SCAN0 gives a neutral As vacancy (site 2 of 5) in In4Al2PAs5 (space group P3m1) (36-atom host supercell) (remark: doubtful) a total magnetization of the cell of 1 Bohr magnetons.

vdW-DF-cx gives Fe substituting for Ir in SrCa2LaIr intermetallic (space group P2/m) (substitution level 1/6) (remark: doubtful) a total magnetization of the cell of 1.67 Bohr magnetons.

DFT-PBEsol gives a neutral Rh-on-Ga antisite (next to 4 Fe and 8 Rh) in FeRh4AuGa2 intermetallic (space group P4/mmm) (32-atom host supercell) (remark: doubtful) a total magnetization of the cell of 17.05 Bohr magnetons.

DFT-PBEsol predicts that a neutral P vacancy (site 1 of 3) in In6P5As (space group Pmm2) (24-atom host supercell) (remark: doubtful) has a total magnetization of the cell of 0.200 Bohr magnetons and a largest on-site spin moment of 0.019 Bohr magnetons.

DFT (LDA) predicts that Cd substituting for Sb in AmSb (americium antimonide) (space group R-3m) (substitution level 1/14) has a total magnetization of the cell of 0.000 Bohr magnetons and a largest on-site spin moment of 6.187 Bohr magnetons.

DFT (LDA) gives Nb substituting for vanadium in HfVF6 (hafnium vanadium fluoride) (space group Fm-3m) (substitution level 1/4) (remark: doubtful: a missing or small moment may come from starting with too little spin, or none) a total magnetization of the cell of 6 Bohr magnetons.

HSE03 gives a neutral As vacancy (site 4 of 5) in ordered InP0.375As0.625 (space group P3m1) (48-atom host supercell) (remark: doubtful) a total magnetization of the cell of 0.999 Bohr magnetons.

DFT-r2SCAN predicts that Sc substituting for Mg in chalcopyrite MgSiAs2 (substitution level 1/16) (remark: doubtful: the moment doesn't fit the electron count, so bands are partly filled on this k-mesh) has a total magnetization of the cell of 0.757 Bohr magnetons and a largest on-site spin moment of 0.376 Bohr magnetons.

DFT (LDA) gives Pb substituting for Sc in ScGeTaO6 (space group P42nm) (substitution level 1/4) (remark: doubtful) a total magnetization of the cell of 0.499 Bohr magnetons and a largest on-site spin moment of 0.139 Bohr magnetons.

DFT-r2SCAN gives a neutral Sc vacancy (site 3 of 4) in Sc4HfTiO10 (space group Cm) (48-atom cell) a total magnetization of the cell of 3 Bohr magnetons and a largest on-site spin moment of 0.756 Bohr magnetons.

r2SCAN+rVV10 predicts that Mn substituting for Cd (site 5 of 5) in ordered CdSe0.375Te0.625 (space group Cm) (substitution level 1/16) has a total magnetization of the cell of 5 Bohr magnetons and a largest on-site spin moment of 4.468 Bohr magnetons.

r2SCAN+D3(BJ)-ATM gives As substituting for Se (next to 1 Cd and 3 Mg) in Mg2Cd3SSe4 (space group Imm2) (1 in 12) a total magnetization of the cell of 1 Bohr magnetons and a largest on-site spin moment of 0.419 Bohr magnetons.